Q: What does RPBE give for ordered PtGe₀.₁₂₅Si₀.₈₇₅ (space group Cm) (on the lattice of Ni8GeSi7)?
A: The density of states within about 0.4 eV of the Fermi level is 0.211 states/eV per atom.

Q: What does DFT-PBE give for ZrTaW₄N₆ (space group P3m1) (+0.5% biaxial strain in the (0001) plane)?
A: The density of states within about 0.4 eV of the Fermi level is 0.429 states/eV per atom.

Task: estimate the DFT-PBEsol result for Ta₂MoCo₉ (space group R3̄m) (+1.6% uniaxial strain along [0001]).
Answer: density of states within about 0.4 eV of the Fermi level 1.006 states/eV per atom, energy relative to the unstrained cell 3.942 meV/atom and uniaxial stress, positive in tension 7.024 GPa

Q: What does SCAN give for RbAg4In6 (space group P-6m2) (at 2 GPa)?
A: The density of states within about 0.4 eV of the Fermi level is 0.294 states/eV per atom.

Task: estimate the r²SCAN+rVV10 result for HfZrMoN3 (space group P3m1).
Answer: density of states within about 0.4 eV of the Fermi level 0.403 states/eV per atom

Task: estimate the WC result for In (space group R3̄m) (remark: doubtful).
Answer: density of states within about 0.4 eV of the Fermi level 0.453 states/eV per atom

Task: estimate the DFT-PBE result for TaPt₃S₆Se₂ (space group P2/m) (remark: doubtful).
Answer: density of states within about 0.4 eV of the Fermi level 0.334 states/eV per atom

Task: estimate the DFT-PBE result for ordered TiTa₀.₅Nb₁.₅N₃ (space group Cm) (remark: doubtful: the average over energy may be far from the value at the Fermi level itself, and can even change the other way).
Answer: density of states within about 0.4 eV of the Fermi level 0.449 states/eV per atom

Q: What does DFT-PBE give for ordered PtS₀.₅Se₁.₅ (space group P3m1)?
A: The density of states within about 0.4 eV of the Fermi level is 0.223 states/eV per atom.

Q: What does DFT-PBEsol give for TiTaSi₂ (space group Pm)?
A: The density of states within about 0.4 eV of the Fermi level is 0.535 states/eV per atom.

Task: estimate the WC result for Ta₉Co₂S₆ (space group P6̄2m).
Answer: density of states within about 0.4 eV of the Fermi level 0.513 states/eV per atom

Task: estimate the DFT-PBE result for Zr₃NbTi₄Si₈ (space group Pmm2).
Answer: density of states within about 0.4 eV of the Fermi level 0.581 states/eV per atom

Q: What does DFT (LDA) give for WSi₃C₄ (space group P3m1) (+2.25% biaxial strain in the (0001) plane)?
A: The density of states within about 0.4 eV of the Fermi level is 0.192 states/eV per atom.

Task: estimate the DFT-PBEsol result for MgCo₆Sn₆ (space group P6/mmm).
Answer: density of states within about 0.4 eV of the Fermi level 0.944 states/eV per atom

Task: estimate the PW91 result for Mo₄AlSe₈ (space group F4̄3m) (remark: doubtful).
Answer: density of states within about 0.4 eV of the Fermi level 0.381 states/eV per atom

Task: estimate the PBEsol+U result for CaOs₄Sb₁₂ skutterudite.
Answer: density of states within about 0.4 eV of the Fermi level 0.526 states/eV per atom